* CH<sub>3</sub>O adsorbed on the Ru(0001) surface with 2.5 preadsorbed acetylacetonate ligands per nm², 1.59 nm² cell, acac: acetylacetonate: rev-vdW-DF2 (remark: this method missed its lab check on clean surfaces) formation energy w.r.t. CH<sub>4</sub>(g) + H<sub>2</sub>O(g) + H<sub>2</sub>(g) 0.51 eV
* GaAl<sub>3</sub>P<sub>4</sub> (P-43m), Pt<sub>Al</sub> center, chemically ordered alloy: r2SCAN with HSE06 band edges (remark: such peaks were too low in GaN) E<sub>em</sub> (radiative h⁺ capture, initial charge -1) 1.08 eV
* F migration along the coincidence-lattice interface of Cu(111) with Si-terminated 3C-SiC(111), 13:9 surface unit cells, twist angle 13.9°, in-plane strain in SiC of -1.4% and -1.4%: r²SCAN (remark: this method missed its lab check; an idealized interface) E<sub>m</sub> of the F–vacancy complex on Cu sites, ∥ [-101] 2.93 eV, E<sub>m</sub> of the F–vacancy complex on Cu sites, ∥ [1-21] 2.93 eV, interstitial F migration energy along [-101] 1.64 eV, interstitial F migration energy along [1-21] 1.64 eV
* TiB<sub>2</sub> (P6/mmm), Be<sub>B</sub> center, element-rich limits at μ<sub>i</sub> = μ<sub>i</sub>(pure element) or where a vacancy formation energy reaches zero, other compounds neglected: r²SCAN (remark: not checked against measurements; may not be converged with the cell's size) solution energy of Be under Ti-rich conditions, relative to bulk Be -0.38 eV, solution energy of Be under B-rich conditions, relative to bulk Be 1.31 eV
* In<sub>4</sub>AsP<sub>3</sub> (P-43m), Au<sub>i</sub> center, chemically ordered alloy: r2SCAN+rVV10 with HSE06 band edges + a hydrogenic model with r2SCAN's band mass (remark: a lower state may be missing; spin-orbit coupling matters here, and is left out; less sure for a partly filled d or f shell) (+1/0) defect level above the top of the valence band 1.14 eV, (+1/0) defect level below the bottom of the conduction band 0.01 eV
* CH<sub>3</sub>N(CH<sub>2</sub>)CH<sub>2</sub>CH(CH<sub>3</sub>)O* → CH<sub>3</sub>NCH<sub>2</sub>CH(CH<sub>3</sub>)O* + CH<sub>2</sub>* on the Al/Cu-terminated θ-CuAl<sub>2</sub>(101) surface: rev-vdW-DF2 length of the breaking C-N bond in the transition state 2.21 Å, absolute value of the transition-state imaginary frequency, frozen slab 292 cm-1, net atomic Bader charges summed over the adsorbate in the transition state -1.97 e, ZPVE correction to the forward barrier height -0.14 eV
* adsorbate-free Pd(111), F atom (in F5W; bonded to W; F-W 1.87 Å) of the adsorbed product of the step WF6 → WF5* + F*, θ = 0.95 nm⁻²: r2SCAN ΔSCF on r2SCAN+rVV10 geometries (remark: its lab check passed, but had no case like this; the product may have lower forms; a charge-transfer final state, so the main line may lie higher) F 1s binding energy (referenced to the Fermi level, calibrated to one measured line) 683.22 eV
* α-cristobalite SiO2(101) with 4.9 single silanols per nm², gain peak (mostly the O-H stretch of hydrogen-bonded OH bonded to Si; the lower in wavenumber of 2 such) in the infrared difference spectrum (after less before, reacting groups only, field normal to the surface, 20 cm-1 line width) of the step Hf-O-H* + InMe3 → Hf-O-InMe2* + CH4 (earlier: HfCl4 binds at O-H and loses Cl as HCl, then H2O replaces the grafted group's Cl with OH, releasing HCl (three times)), 1.6 nm² cell: r2SCAN+rVV10 (remark: not checked against measurements; the product may have lower forms) IR intensity increase ΔI per cell, as one line of the same peak height 420 km/mol
* adsorbate-free Al(111), C atom (bonded to 3 H and N; one of 8 alike) of intact adsorbed Ti(NMe2)4, θ = 0.91 nm⁻²: RPBE ΔSCF on r2SCAN+rVV10 geometries (remark: its lab check passed, but had no case like this; partly dissociated, with a bond stretched by over 18%) C 1s binding energy (referenced to the Fermi level, calibrated to one measured line) 285.74 eV
* 180°-twisted CdI<sub>2</sub> bilayer shifted halfway from AbC AcB to AbC BaC stacking, stacking listed bottom to top, anions in uppercase: optB86b-vdW (remark: not checked against measurements; sensitive to the choice of valence shells) stacking energy with respect to AbC AcB 17.71 meV per unit cell, perpendicular distance between facing atomic planes of neighbouring layers 3.550 Å
* baddeleyite (ZrO<sub>2</sub>), Se<sub>O</sub> center, O sublattice position coordinated by 3 Zr atoms, mean separation 2.09 Å, total spin magnetization 1 μB (charge state +1), 0 μB (charge state 0): HSE (remark: it has rearranged away from the named sites; one charge is never the lowest (negative U); such values missed their lab check) FWHM at 0 K of the luminescence from electron capture by a centre of charge +1 0.55 eV
* the reaction SiH3Cl* → SiH2Cl* + H* on Ni/Si-terminated NiSi(111) precovered with 1.9 dmap per nm², 1.54 nm² cell, dmap: 1-dimethylamino-2-propoxide: optB88-vdW//rev-vdW-DF2 (remark: the same calculation in rev-vdW-DF2 missed its lab check on clean surfaces' barriers; the layer rearranges into a lower form than its reference; the layer has a lower arrangement that the search missed) reverse activation energy relative to the separately adsorbed products 1.09 eV
* bare 4H-SiC(11-20), surface Si atom (bonded to 3 C, and to Cl of the adsorbate; 0.1 Å below the adsorbate-free surface's top heavy atom; Si-C 1.78 to 1.87 Å, Si-adsorbate Cl 2.21 Å) beside intact adsorbed HfCl4, coverage 0.93 per nm²: r2SCAN ΔSCF on r2SCAN+rVV10 geometries (remark: its lab check passed, but had no case like this) binding energy E<sub>b</sub> of the silicon 2p3/2 level with respect to the vacuum level of the surface without adsorbates (calibrated to one measured line) 106.26 eV, Si 2p3/2 core-level shift with respect to the substrate line 0.73 eV, Si 2p3/2 initial-state shift vs. the substrate line 0.61 eV, screening component of the substrate-referenced silicon 2p3/2 binding-energy shift 0.12 eV
* a-InGaZnO (In:Ga:Zn = 4:1:1), O atom (bonded to 4 In; 3.58 Å from the defect) at an O vacancy with one H 3.6 Å away (charge -1; as H on metal; the missing O was bonded to 2 In, 1 Ga and 1 Zn; the metals nearest to the vacant site are Zn at 1.8 Å, In at 1.8 Å, Zn at 2.5 Å, In at 2.7 Å and In at 3.5 Å): HSE06 on r2SCAN geometries (remark: such values missed their lab check; a learned potential made the glass; it may ionize in a larger cell; metals trap two of the electrons, and in HSE06 such forms are almost never as stable as charge +1) C_Q(¹⁷O) 2.47 MHz
* HfF<sub>4</sub>(100), ligand transfer F* + GaCl3 → Cl* + GaFCl2, which hands Cl to a top Hf atom (originally bonded to 6 F), 1.52 nm² surface cell: ωB97M-V//r2SCAN+rVV10 (remark: not checked against measurements) adsorption energy of the unreacted molecule (negative = exothermic) -1.36 eV, ΔE (separated reactants → separated products) 0.59 eV, energy of reaction from the isolated reactants to the adsorbed products, without desorption -1.00 eV, ΔE<sub>des</sub> of the gaseous product 1.59 eV
* GaN (P63mc), ordered alloy with Si on 1 of 8 Ga sites, wurtzite structure, neutral Ga7SiN8 cell of symmetry P3m1, in tension along [0001], other stresses relaxed: HSE06 on r2SCAN geometries (remark: not checked against measurements; earlier instabilities weren't tested) ideal strength in tension, estimated at the strain where the r2SCAN stress peaks 23.9 GPa